crystal & symmetry & system & method & remark & result \\
\hline
4H-SiC(000-1), with one H on each top C atom, after adsorbing 6.1 O per nm² & - & removal of one surface atom as CO2(g), 0.98 nm² cell & HSE06//r2SCAN+rVV10 & not checked against measurements; a rebuilt layer, which a real surface needn't reach; an upper bound; on the hexagonally stacked one of this polytype's two terraces; this coverage is unstable against its neighbours, or a lower structure was missed & removal energy (at the easiest site found, with any ligands taken from the surface) -0.41 eV \\
Pt & Fm-3m & free-standing 0.68 nm thick (111) film, 3 atomic layers, with 7.5 O atoms/nm² adsorbed in an ordered layer on the top face & r2SCAN on rescaled PBEsol geometries & not checked against measurements & adsorption energy per O atom (against ½ O2, negative if bound, without zero-point energy) -1.20 eV \\
amorphous ternary oxide containing indium and gallium in a mole ratio of 1 to 2 & - & Ga atom (bonded to 6 O; 3.86 Å from the defect) at an O vacancy (charge 0; the missing O was bonded to 2 In and 1 Ga; nearest metals In at 1.6 Å, Ga at 1.8 Å, In at 2.7 Å, Ga at 3.0 Å and Ga at 3.3 Å) & DFT (r2SCAN) & such values missed their lab check; a learned potential made the glass & quadrupole coupling C_Q of ⁷¹Ga 14.9 MHz; field-gradient asymmetry η 0.17 \\
CN adsorbed on Ir(111) with an N precoverage of 5.8 nm⁻² & - & surface cell area 1.03 nm² & r2SCAN+rVV10//rev-vdW-DF2 & the same calculation in rev-vdW-DF2 missed its lab check on clean surfaces & formation energy (against CH4(g), NH3(g) and H2(g)) 2.92 eV; change in adsorption energy from the clean surface (positive if weaker) 0.40 eV \\
low-density amorphous InGaZnO$_4$ (5.24 g/cm³) & - & O atom (bonded to 1 In and 2 Ga; 3.84 Å from the defect) at interstitial H (charge -1; as a hydroxyl; nearest metals Zn at 2.5 Å, Zn at 2.6 Å, In at 2.8 Å, Ga at 2.9 Å and Zn at 3.1 Å) & DFT (r2SCAN) & not checked against measurements; a learned potential made the glass; the structure isn't a minimum in HSE06; metals trap two of the electrons, and in HSE06 such forms are almost never as stable as charge +1; without the cell's charged background, about 0.2 eV higher per unit of positive charge; with the core hole its sign may differ & initial-state O 1s binding-energy shift (relative to its element's mean in the defect-free film) 0.30 eV; initial-state O 1s binding-energy shift (relative to the same atom without the defect) 0.13 eV \\
amorphous In-Zn oxide (In:Zn = 1:2) & - & In atom (bonded to 6 O at 2.07 to 2.47 Å), defect-free, quenched sample 3 & LAK on r2SCAN geometries & such values missed their lab check, which had only other elements; a learned potential made the glass & quadrupole coupling C_Q of ¹¹⁵In 342 MHz \\
amorphous ternary oxide containing gallium and zinc in a mole ratio of 2 to 1 & - & Ga atom (bonded to 3 O; to 4 O without the defect; 1.51 Å from the defect) at an O vacancy (charge 0; the missing O was bonded to 2 Ga and 1 Zn; nearest metals Ga at 1.5 Å, Ga at 1.6 Å, Zn at 1.6 Å, Zn at 3.7 Å and Ga at 3.8 Å) & DFT (r2SCAN) & such values missed their lab check; a learned potential made the glass; the sign means little, as η is near 1 & quadrupole coupling C_Q of ⁷¹Ga 5.3 MHz; field-gradient asymmetry η 0.93 \\
hydroxylated monoclinic-phase HfO$_2$(-111) at 2.3 terminal plus 2.3 bridging OH per nm² & - & reaction O-H* + TiI4 → O-TiI3* + HI (first ligand exchange), 1.31 nm² supercell & r2SCAN+rVV10 & not checked against measurements & adsorption energy before reaction (negative if bound) -1.81 eV; reaction energy (from the separated reactants to the separated products) -1.53 eV; reaction energy (from the separated reactants to the separated products, at the best site found) -1.59 eV; reaction energy (from the separated reactants to the adsorbed products, before desorption) -2.28 eV; desorption energy of the gaseous product 0.76 eV \\
HfAl$_3$ & I4/mmm & freestanding nanowire (growth direction [110], diameter 0.97 nm), D0₂₂ structure, 24 atoms per repeat, Al$_{18}$Hf$_6$ & PBEsol on rescaled r2SCAN geometries & not checked against measurements & excess energy over the bulk crystal (0 K) 0.828 eV/atom; excess energy per nominal surface area (0 K) 1.89 J/m² \\
elementary step CH$_3$CH$_2$I* → CH$_3$CHI* + H* on PF$_3$-covered Ru(0001) with 2.9 preadsorbed PF$_3$ per nm² & - & surface cell area 1.02 nm² & RPBE//rev-vdW-DF2 & not checked against measurements; an adsorbed state may be short-lived & reaction energy (each species adsorbed separately) 1.86 eV \\
HI adsorbed on CO-precovered Rh(111) with 9.9 CO per nm² & - & surface cell area 1.01 nm² & r2SCAN+rVV10//rev-vdW-DF2 & the same calculation in rev-vdW-DF2 missed its lab check on clean surfaces; the layer rearranges into a higher form than its reference, and a lower one may exist; the slab's lower magnetic state isn't used & adsorption energy (negative if bound) -0.75 eV \\
ligand-exchange pathway from ScHCl$_2$ + AlH$_3$ to ScH$_2$Cl + AlH$_2$Cl in the gas phase & - & - & ωB97X-D3(BJ) & - & Sc-H distance (new bond in the first product) 1.81 Å; Sc-H Mayer bond order (new bond in the first product) 0.96; Hirshfeld charge on the Sc in the first product 0.72 e; Al-Cl distance (new bond in the second product) 2.10 Å; Al-Cl Mayer bond order (new bond in the second product) 1.18; Hirshfeld charge on the Al in the second product 0.52 e \\
gas-phase reaction between Mo(N(CH$_3$)$_2$)4 and Al(CH$_3$)$_3$ that forms Mo(N(CH$_3$)$_2$)3(CH$_3$) and Al(N(CH$_3$)$_2$)(CH$_3$)$_2$ & - & - & ωB97X-D3(BJ) & - & activation entropy at 298 K and 1 bar (from separated reactants, singlet path) -180.4 J/(mol K); zero-point contribution to the activation enthalpy (from separated reactants, singlet path) 8.0 kJ/mol \\
gaseous SeOBr & - & name: bromooxoselenium & binary-encounter-Bethe (BEB) theory on G0W0 levels//ωB97X-D3(BJ) & not checked against measurements & total electron-impact ionization cross section at 10 eV 0.0329 Å²; total electron-impact ionization cross section at 12 eV 0.372 Å²; total electron-impact ionization cross section at 15 eV 1.61 Å²; total electron-impact ionization cross section at 20 eV 3.84 Å²; total electron-impact ionization cross section at 30 eV 6.74 Å²; total electron-impact ionization cross section at 50 eV 9.02 Å² \\
alpha-aluminium oxide & R-3c & complex of a Ge atom occupying an Al lattice site and a Hf atom occupying an Al lattice site, charge +1, spin 1/2, about C3 symmetry, nucleus: Al with 6 O at 1.83 to 1.98 Å, 3.4 Å from the atom with the most spin, mean of 3 alike & DD-PBE0 on HSE06 geometries & this charge is never the stable one & quadrupole coupling eQVzz/h of ²⁷Al 2.94 MHz; net spin on the atom (in its Voronoi cell) 0.002 electrons \\
tantalum(III) nitride & P-62m & titanium impurity atoms dissolved, chemical potentials bounded by the elemental phases or spontaneous vacancy formation, competing compounds not considered & RPBE on r2SCAN geometries & the same calculation in r2SCAN missed its lab check; may not be converged with the cell's size; this route is in doubt & equilibrium activation energy of diffusion by Ta vacancies, from its most stable site (Ta-rich) 5.99 eV; equilibrium activation energy of diffusion by Ta vacancies, from its most stable site (N-rich) 4.03 eV \\